Computed values

With DFT-r2SCAN, we obtain for S diffusion along the coincidence interface of Rh(111) with Ta-terminated WC-type TaN(0001) (coincidence-site match of 16:13 surface cells, θ = 13.9°, TaN strain 1.5%, 1.5%) (remark: this method missed its lab check; an idealized interface; may depend on the cell's width) an E(S_Rh + V_Rh pair) − E(most stable S state there) of 0.31 eV.

Calculations on a surface Si atom (bonded to 3 Si, and to O of the adsorbate; 3.0 Å below the adsorbate-free surface's top heavy atom; one of 2 alike) beside reacted RuO4 (split into ClO2Ru (with Cl from the slab, on Si) and 2 × O (on Si)) on Cl/Si(111) (1 ML, one Cl on each top Si) (adsorption density 0.87 nm⁻²) with HSE06 ΔSCF on r2SCAN+rVV10 geometries (remark: its lab check passed, but had no case like this; other products may be lower) yield a Si 2p3/2 core-level binding energy (CLBE, from the surface's pre-adsorption vacuum level, aligned to one measured peak) of 105.71 eV and a Si 2p3/2 binding energy shift relative to the substrate peak of 0.48 eV.

Calculations on MoCl₄* dissociation into MoCl₃* and Cl* on the Si-terminated (112) surface of tetragonal MoSi₂ with 7.3 preadsorbed H atoms per nm² (slab area 1.24 × 10⁻¹⁴ cm² per cell) with harmonic transition-state theory on RPBE//rev-vdW-DF2 (remark: the layer rearranges into a higher form than its reference, and a lower one may exist; may be too fast, as any rise to the separated fragments isn't counted) yield a log10 k_fwd (s⁻¹) at 200 °C of 12.1, a log10 k_fwd (s⁻¹) at 300 °C of 12.3, a log10 k_fwd (s⁻¹) at 400 °C of 12.4 and a log₁₀ of the reaction probability per gas-surface collision at 300 °C, without blocking by the layer of -3.5.

With r2SCAN ΔSCF, we obtain for a Zr atom (bonded to 7 O at 2.00 to 2.53 Å and 1 N at 2.39 Å; bonded to the added N; 2.8 Å into the orthorhombic Hf0.5Zr0.5O2 from the electrode's outer plane that the polarization points away from) at interstitial N (1.4 Å outside the electrode's outer plane that the polarization points away from) in a stack of orthorhombic-phase Hf₀.₅Zr₀.₅O₂ with TiN(111) top and bottom electrodes and 5.6 O atoms added per nm² (remark: atoms' shifts narrowly missed their lab check; one small model of the interface; the oxide has a head-to-head domain wall; includes a wider rearrangement of the stack; atoms move off their sites; a final state screened by an electron from the metal, up to 1 eV under the poorly screened one; the oxide's binding energies are probably too high) a Zr 3d core-level shift relative to the free ZrF₄ molecule (solid BE from EF, molecular BE from E_vac) of -9.32 eV.

With DFT-r2SCAN, we obtain for Sn_Si in tetragonal zirconium silicate (#141) (remark: this charge state isn't settled) a shortest Sn–O separation, defect charge -2 of 2.05 Å and a Sn displacement from the ideal lattice site, charge state -2 of 0.65 Å.

Calculations on the (Mg_Al + V_N) complex in 2H-aluminum nitride (Q = +1, S = 1/2, point group ~Cs) with DFT-HSE06 yield a net unpaired spin on all aluminum atoms combined of 0.57 electrons, a net unpaired spin on all magnesium atoms combined of 0.15 electrons and a net unpaired spin on all nitrogen atoms combined of 0.27 electrons.

With RPBE, we obtain for diffusion of the interstitial O along the coincidence interface of RuAl(110) with Ta-terminated WC-type TaN(0001) (coincidence-site match of 6:10 surface cells, θ = 24.7°, TaN strain 1.6%, -0.5%) (remark: the same calculation in r2SCAN missed its lab check; an idealized interface) a migration barrier Em, [001] direction of 1.53 eV, a migration barrier Em, [11̄0] direction of 1.68 eV, a lowest-direction migration energy relative to bulk of 0.28 eV and a migration barrier in the easiest direction minus the bulk's, plus the segregation energy of -1.45 eV.

Calculations on gaseous ZrO(OH)2 (name: dihydroxooxozirconium) with binary-encounter-Bethe (BEB) theory on G0W0 levels//ωB97X-D3(BJ) (remark: not checked against measurements) yield a rate coefficient for ionization by electron impact (Maxwell–Boltzmann distribution, k_BT_e = 2 eV) of 2.3e-16 m³/s, a rate coefficient for ionization by electron impact (Maxwell–Boltzmann distribution, k_BT_e = 3 eV) of 2e-15 m³/s, a rate coefficient for ionization by electron impact (Maxwell–Boltzmann distribution, k_BT_e = 5 eV) of 1.4e-14 m³/s and a rate coefficient for ionization by electron impact (Maxwell–Boltzmann distribution, k_BT_e = 10 eV) of 7e-14 m³/s.

With DFT-r2SCAN, we obtain for a normal Si–Si bond carrying an added S atom close to the Si(001)/Si₄O₅N₂ interface (at a depth of 1.0 Å in the Si from interface 1) (remark: one site in one model; not checked against measurements) a passivation reaction energy (negative if exothermic) exchanging atoms with orthorhombic S8 (Fermi level at mid-gap of Si) of -0.79 eV and a reaction energy for defect + H₂S → passivated defect + H₂ (negative if exothermic), Fermi level at midgap of Si of -0.51 eV.

With rev-vdW-DF2 on r2SCAN+rVV10 geometries, we obtain for one He atom in glassy SiO_x at x = 1.5 (Si₄₄O₆₆ structural model) (at one cell's bottleneck, in a ring of 10 Si and 9 O atoms, centred 2.55 Å from the nearest atom of the undisturbed glass, closest contact He to O 2.58 Å) (remark: not checked against measurements; the glass is a bond-switching model) a permeation activation energy EP (maximum along the most favorable pathway through the glass, measured from the free gas) of 0.04 eV and a bottleneck energy of the easiest diffusion path through the glass, relative to the most stable site of 0.08 eV.

Calculations on Pdᵢ in sphalerite (zinc sulphide) with r2SCAN with HSE06 band edges (remark: a lower state may be missing; such peaks were too low in GaN) yield an emission peak energy for radiative electron capture in charge state +1 of 1.61 eV.

With r2SCAN-D4/SMD//B3LYP-D4, we obtain for the aqueous reaction Si(CH3)(NH2)2(NHSiH3) + H2O2 → Si(CH3)(NH2)2(OOH) + SiH3(NH2) (undissociated molecules at 1 mol/L in pure water, no explicit solvent) (remark: checked against only a few measurements) a ΔG_rxn at 25 °C of -33.0 kJ mol⁻¹.

With B3LYP-D4/C-PCM, we obtain for the intermediate in the aqueous oxidation of the Si-Ge bond of Si(OH)-Ge at a corner of a ten-atom cage cut from silicon and capped with H, as on a (111) face, with Si elsewhere (a cluster model of SiGe) by HO2⁻ (3 further explicit waters, etchant at 1 mol/L, multistep oxidation; at this point: adduct) a Si–Ge(leaving group) distance of 2.888 Å.

Calculations on a cluster of 3 titanium atoms on the bare (001) face of C54 TiSi₂ (energetically lowest form found, including reactive binding to the surface) with DFT-PBEsol (remark: the same calculation in r2SCAN+rVV10 missed its lab check; may include a change of the surface itself; it reacts with the surface, and a lower structure may well be missing; the thin slab distorts; the surface is metastable, as it has a lower form) yield an average adatom–adatom binding energy per atom of the cluster, isolated-adatom reference (positive = attractive) of -1.58 eV, a formation energy per atom relative to the bulk metal of 0.01 eV and an Eb/n relative to isolated gas-phase atoms (positive = bound) of 5.81 eV.

With DFT-HSE06, we obtain for the (B_C + Be_Si) complex in 4H-silicon carbide (4H polytype, charge 0, spin 1/2, on the hexagonal site of Si and the quasi-cubic site of C, about Cs symmetry, nucleus: C with 1 Be at 1.82 Å and 3 Si at 1.86 to 1.88 Å, 3.19 Å from the atom with the most spin, mean of 2 alike) (remark: this charge is never the stable one; probably depends on the cell's size) a smallest-magnitude principal value of the ¹³C hyperfine tensor of 1.73 MHz, an intermediate-magnitude principal value of the ¹³C hyperfine tensor of 2.03 MHz, a ¹³C hyperfine tensor eigenvalue with the largest absolute value of 27.5 MHz and a core-polarization contribution to the ¹³C isotropic hyperfine coupling constant of -9.88 MHz.

Calculations on the Si-C bond-breaking step in wet etching of low-k OSG (modeled by the Si(CH₃)(OH)₂-CH₃ cluster) by aqueous F⁻ (plus 3 explicit H2O, etchant conc. 1 M, proceeding associatively) with DLPNO-CCSD(T)/CBS//B3LYP-D4 plus ωB97M-V/SMD solvation (remark: this method missed its lab check) yield a ΔG‡(25 °C, largest rise from reactants or any earlier minimum) of 168.5 kJ mol⁻¹ and a log10 of the pseudo-first-order Eyring rate constant per bond in s⁻¹ at 25 °C and 1 mol/L etchant of -16.7.